Computed values

compound & space group & method & CIELAB lightness & CIELAB a* & b* (CIELAB color) & chroma (C*$_{ab}$) \\
\hline
Ni$_4$RhPt$_5$ & P4/mmm & r2SCAN & 87 & 1 & 3 & 3 \\
VFeSb & F-43m & r2SCAN & 74 & 0.00 & -7 & 7 \\
La$_3$Pt & Pnma & r2SCAN & 85 & -2 & 8 & 8 \\
VMnCoRu & F-43m & r2SCAN & 85 & -3 & -1 & 3 \\